DFT results

MnNi6Zn (P4/mmm, #123)
functional: r²SCAN
compression modulus: 192 GPa

Pb2V3O9 (Cc)
functional: r²SCAN+U
volumetric mass density: 6.17 g/cm³
energy relative to competing phases: 5 meV atom⁻¹

Cu13Ga2 (C2/m, #12), (511) slab
functional: r²SCAN
γ_surf: 1.41 J/m^2

YTeBr (Pmmn, #59)
functional: r²SCAN+rVV10
E_form: -1.87 eV/atom

CsMnCrF6 (Imma, #74)
functional: r²SCAN+U
largest site-resolved magnetic moment: 4.21 μ_B
magnetization: 0.00 T
energy change from FM to the most stable non-FM ordering: -4 meV per magnetic atom

TaRuBe4 (F-43m, #216)
functional: r²SCAN
atomic volume: 10.2 A^3/atom

SrMg3GeN4 (Cm)
functional: HSE
computed band gap Eg: 2.42 eV

SrRuSi (P4/nmm)
functional: r²SCAN
E_form: -0.65 eV/atom

Cs3HSe2O8 phase III, (001) slab
functional: r²SCAN
γ_surf: 0.13 J/m^2

Mg16Al13 (I-43m, #217)
functional: r²SCAN
magnetic moment: 0.00 μB per atom

Ba2H3Br (P-3m1)
functional: r²SCAN
compression modulus: 32 GPa

Al2Se2S (Imm2, #44)
functional: AFQMC on the volume (with the RPA's size correction)
bulk modulus from auxiliary-field quantum Monte Carlo: 35 GPa
AFQMC atomic volume: 23.65 A^3/atom
auxiliary-field quantum Monte Carlo correction to the volume: -3.0 %

Na2ZnO2 (P2_1/c, #14)
functional: r²SCAN
magnetic moment: 0.00 μB per atom

Y2S3 (Pnma, #62)
functional: r²SCAN
compression modulus: 83 GPa

Zn3MnS4 (P-4m2, #115)
functional: derived from the RPA on the spins' coupling (on r²SCAN+U's orbitals)
ΔE_RPA = E(FM) − E(lowest antiparallel order): 72 meV per magnetic atom

RbIrS2 (R-3m, #166)
functional: r²SCAN
volumetric mass density: 6.73 g/cm³
energy relative to competing phases: -26 meV atom⁻¹
cohesive energy Ec: 4.28 eV/atom